Calculated properties

face-centered cubic quicksilver / PBE / density: 10.73 g/cm³ [expt.: Hg (rhombic): density = 14.2 g/cm³]
Ge₃Si₈C (Cm), -4.5% strain applied along the [100] axis / PBEsol / volume: 19 Å³/atom
Na3IrNi2O6 (C2/m) / r²SCAN / magnetic moment: 0.0 μB/atom
Si₈CGe₇ (Amm2) / TPSS / density of states within about 0.4 eV of the Fermi level: 0.061 states/eV per atom